Calculated properties

r2SCAN+SOC run on Au-Ag-Cu compound Au3AgCu2 in #123 finished: density of states within about 0.2 eV of the Fermi level = 0.291 states/eV per atom
GGA-PBEsol run on MnPt5Ni6 in Cmmm, (010) surface, 11.2 Å film finished: theoretical band gap = 0.00 eV
r²SCAN run on SrNi2F6 in C2/m finished: largest spin moment on one atom = 1.757 μB, median energy of the optical transitions = 13.90 eV
PET-OMAD-S (machine-learned potential) run on Ag2Cu3 in I4/mmm, (001) surface, 8.7 Å film finished: surface energy = 1.11 J/m2